First-principles data

Calculations on Ti3IrAl2C (space group Fd-3m) with r2SCAN yield a second-order elastic constant C11 of 339 GPa, a second-order elastic constant C12 of 115 GPa and a second-order elastic constant C44 of 119 GPa. Calculations on Cs2BeSiS4 (space group Fddd) with r2SCAN+rVV10 yield a calculated VBM–CBM gap of 3.8 eV.